MgO (space group Fm-3m), vanadium-for-Mg substitution, charge state +1, 2 unpaired electrons, free-carrier scattering neglected, defect concentration 1 × 10²⁰ cm⁻³ by r2SCAN + T-matrix and Boltzmann transport (remark: this method missed its lab check on dopants that give free carriers; the defect's scattering is probably a little low; leaves out scattering by the defect's spin or reorientation) => mean phonon-defect scattering rate from the force-constant change alone (2 THz) 0.038 ns⁻¹, mean phonon-defect scattering rate from the force-constant change alone (3 THz) 0.17 ns⁻¹, mean phonon-defect scattering rate from the force-constant change alone (4 THz) 0.47 ns⁻¹, mean phonon-defect scattering rate from the force-constant change alone (6 THz) 2.8 ns⁻¹, mean phonon-defect scattering rate from the force-constant change alone (8 THz) 20 ns⁻¹, mean phonon-defect scattering rate from the force-constant change alone (12 THz) 87 ns⁻¹
alpha-quartz GeO2 (space group P3121), Al on Ge's site, net spin 1 μB at charge 0 and 0 μB at charge -1 by DD-r2SCAN (remark: such values missed their lab check) => vertical emission energy if radiative (electron capture at charge 0) 3.44 eV, vertical photoionization energy (electron release from charge -1) 6.35 eV, vertical emission energy if radiative (hole capture at charge -1) 1.47 eV, vertical photoionization energy (hole release from charge 0) 4.39 eV
amorphous InGaZnO_x (In/Ga/Zn molar ratio 5/1/6), Zn atom (with a share of the trapped electrons; neighbours O at 1.93, 1.95 and 2.40 Å; nearest metal Ga at 2.42 Å; 1.56 Å from the defect) at an O vacancy with one H 2.0 Å away (charge -1; as H on metal; the missing O was bonded to 1 In, 1 Ga and 1 Zn; the metals nearest to the vacant site are Zn at 1.6 Å, Ga at 1.7 Å, In at 2.3 Å, Zn at 3.4 Å and In at 3.4 Å) by DFT (r2SCAN) (remark: not checked against measurements; a learned potential made the glass; it may ionize in a larger cell; metals trap two of the electrons, and in HSE06 such forms are almost never as stable as charge +1; without the cell's charged background, about 0.2 eV higher per unit of positive charge; with the core hole its sign may differ) => initial-state Zn 1s binding-energy shift (relative to its element's mean in the defect-free film) 0.46 eV, initial-state Zn 1s binding-energy shift (relative to the same atom without the defect) 0.50 eV
reaction Ru(C2H5)Cp(CO)2* → RuCp(CO)2* + C2H5* on Ru(0001) precovered with 3.1 C2H5 per nm², simulation cell of 1.59 nm² in the surface plane by r2SCAN+rVV10//rev-vdW-DF2 (remark: the same calculation in rev-vdW-DF2 missed its lab check on clean surfaces' barriers; the barrier may be too high, as the path starts above the reactants' lowest state; any barrier to entering the layer is left out) => energy of the transition state relative to the gas-phase reactant -2.30 eV